First-principles data

Task: estimate the G0W0+BSE result for Xe [Im-3m] (at 1 GPa).
Answer: binding energy of the lowest direct exciton 1.008 eV, energy of the lowest bright exciton 8.510 eV, onset of strong absorption (10 per μm) 8.259 eV, reflectance at 589 nm 5.383 %, refractive index at 589 nm 1.604 and refractive index at 193 nm 1.866
Experimentally, Xe (solid, Fm-3m) at ambient pressure has an exciton binding energy of 1 eV (Frenkel exciton, gap minus lowest exciton energy) and a refractive index of 1.443 (at 546.1 nm, solid at the triple point).

Task: estimate the MACE-MPA-0 (machine-learned potential) result for TiCo2P2 [I4/mmm] (remark: without LO-TO splitting).
Answer: top optical phonon 499 cm⁻¹

Q: What does MACE-MPA-0 (machine-learned potential) give for Mo2Pd3Au3 [Pmmn, #59]?
A: The volume is 16.3 Å³ per atom.

Task: estimate the PBEsol+D3(BJ) result for K2CaPbI6 [Fm-3m] (on the lattice of K2CaPbBr6).
Answer: hole mass (harmonic mean over directions) 0.860 m_e

Q: What does PBEsol give for TiIr4Cu [F-43m, #216] (remark: without LO-TO splitting)?
A: The top optical phonon is 314 cm⁻¹.

Task: estimate the r2SCAN result for Nb7C2N5 [Immm, #71] (Immm-ordered, unlike-pair fraction 29%).
Answer: energy of formation -1.04 eV per atom

Q: What does r2SCAN give for PtN2 [Pa-3] (-0.8% biaxial strain in the (001) plane) (remark: doubtful)?
A: The hole mass (harmonic mean over directions) is 0.266 m_e.

Q: What does MACE-MPA-0 (machine-learned potential) give for Co5AlCu [I4mm, #107] (+1.6% biaxial strain in (001), no Poisson relaxation)?
A: The energy relative to the unstrained cell is 6.107 meV/atom and the mean in-plane stress, positive in tension is 5.153 GPa.

Task: estimate the HSE06 result for Ba2CuInO3S [P4/nmm, #129].
Answer: onset of strong absorption (10 per μm) 3.841 eV, reflectance at 589 nm 15.08 %, refractive index at 589 nm 2.266, extinction coefficient at 589 nm 0.077, refractive index at 193 nm 2.334 and extinction coefficient at 193 nm 0.688

Q: What does PET-MAD-S 1.6 (machine-learned potential) give for Zr5Bi4 [P63/mcm, #193]?
A: The shear modulus (Hill average) is 39.59 GPa, the Young's modulus (Hill average) is 104.1 GPa, the elastic constant C11 is 153.2 GPa, the elastic constant C12 is 71.76 GPa, the elastic constant C13 is 57.77 GPa and the elastic constant C33 is 160.4 GPa.

Q: What does PET-OMat-S (machine-learned potential) give for Ti4CrMoNi2 [P4/mmm, #123]?
A: The bulk modulus is 151 GPa.

Task: estimate the LDA result for TiVInC [P63mc, #186].
Answer: energy of formation -0.61 eV per atom

Task: estimate the PET-OMat-S (machine-learned potential) result for Hg3Be2S5 [R3m].
Answer: volume 21.5 Å³ per atom

Q: What does PET-OMAD-S (machine-learned potential) give for PbSi4 [Imm2]?
A: The bulk modulus is 68 GPa.

Q: What does r2SCAN give for Li2TlAsI6 [R-3, #148]?
A: The energy of formation is -0.92 eV per atom.

Task: estimate the HSE06 result for Sn2Pb2SSe3 [P3m1, #156] (under an applied pressure of 4.5 GPa).
Answer: calculated band gap 0.84 eV

Q: What does HSE06 give for BSiPN4 [R3]?
A: The calculated band gap is 5.67 eV.

Q: What does r²SCAN+rVV10 give for Al5WCo4 [P4/mmm, #123]?
A: The energy of formation is -0.39 eV per atom.

Task: estimate the r2SCAN result for Y3Co [Cmcm] (at 6 GPa).
Answer: density of states within about 0.2 eV of the Fermi level 1.097 states/eV per atom

Q: What does PBEsol give for H-type La2Si2O7 (uniaxial strain ∥ [010]: +1.6%, transverse dimensions constant)?
A: The static permittivity is 15.6.

Q: What does r²SCAN+rVV10 give for CrB-type TaB ((001) biaxial strain, ε = +1%)?
A: The density of states within about 0.2 eV of the Fermi level is 0.204 states/eV per atom and the mean Fermi velocity is 6.828 10⁵ m/s.

Task: estimate the MACE-MPA-0 (machine-learned potential) result for LiAlPb2O6 [P-31m, #162].
Answer: lowest optical phonon at the zone centre (negative if imaginary) 25.68 cm⁻¹

Task: estimate the LDA result for Ti2CN [P-3m1, #164] (P-3m1-ordered, unlike-pair fraction 100%) (remark: doubtful: it includes the strain energy of another functional's geometry).
Answer: energy relative to the P-3m1 order with 33% unlike pairs 14.10 meV/atom

Task: estimate the r²SCAN+rVV10 result for C5FeS5 [C2/c, #15].
Answer: volume 22.5 Å³ per atom

Q: What does PET-MAD-S 1.6 (machine-learned potential) give for YAg2Al2 [I4/mmm, #139]?
A: The shear modulus (Hill average) is 22.09 GPa, the Young's modulus (Hill average) is 61.24 GPa, the elastic constant C11 is 95.06 GPa, the elastic constant C12 is 86.67 GPa, the elastic constant C13 is 82.37 GPa and the elastic constant C33 is 115.5 GPa.

Q: What does HSE06 give for AuInGeSe2S2 [C2, #5] (+0.8% [100] uniaxial strain)?
A: The calculated smallest direct gap is 1.782 eV, the energy relative to the unstrained cell is 0.293 meV/atom and the uniaxial stress, positive in tension is 0.568 GPa.

Q: What does PBEsol give for TiPdNiGa [F-43m, #216]?
A: The bulk modulus is 180 GPa.

Task: estimate the r2SCAN result for Ba2SrSn2O7 [I4/mmm, #139] (under an applied pressure of 10 GPa).
Answer: volume 14.2 Å³ per atom

Q: What does PBEsol give for Mg2CuHg3O6 [C2/m] (remark: without LO-TO splitting)?
A: The top optical phonon is 632 cm⁻¹.

Task: estimate the LDA result for LaFe2Sn [P63/mmc, #194] (constrained to the LaFe2Ge lattice).
Answer: net moment 0.55 μB per atom

Task: estimate the PBEsol result for CaAg2PbSSe3 [P1, #1].
Answer: calculated band gap 0.00 eV

Q: What does PBEsol give for PdPtNi2Si4 [P1, #1] (P1-ordered, unlike-pair fraction 67%)?
A: The density of states within about 0.4 eV of the Fermi level is 0.304 states/eV per atom and the energy relative to the Pm order is -1.582 meV/atom.